Calculated properties

1. Ga₂Ag₂La (I4/mmm, no. 139): HSE06 (remark: without LO-TO splitting) highest zone-center phonon frequency 220 cm⁻¹
2. CsK3Au2P2 (Pm): PBEsol hole mass (harmonic mean over directions) 2.400 m_e, shear modulus (Hill average) 8.69 GPa, Young's modulus (Hill average) 23.11 GPa, Poisson's ratio (Hill average) 0.330, longitudinal speed of sound in a polycrystal 2.607 km/s